DFT-r2SCAN gives a Ti_Ba center in Ba₂CuO₃ (Immm) (1 in 10) a mean distance from the doped site to its 7 nearest neighbours of 2.299 Å and a change in volume per atom of -0.544 %.